| crystal | system | theory | remark | ⁶⁷Zn C_Q [MHz] | η (EFG) |
|---|---|---|---|---|---|
| amorphous InGaZnO4 (cooled at 270 K/ps) | Zn atom (bonded to 4 O and 1 H; to 4 O without the defect; 1.99 Å from the defect) at interstitial H (charge -1; as H on metal; nearest metals In at 1.8 Å, Zn at 2.0 Å, Zn at 2.5 Å, Ga at 3.2 Å and Zn at 3.2 Å) | DFT-r2SCAN | such values missed their lab check; a learned potential made the glass; usually not the lowest form at this charge; includes a lasting rearrangement of the glass | 26.8 | 0.69 |